HSEsol run on La3YSc4O12 (space group Pm) (remark: doubtful: it includes the strain energy of another functional's geometry) finished: formation energy referenced to the Pnma phases of LaScO3 and YScO3 = 8.529 meV atom⁻¹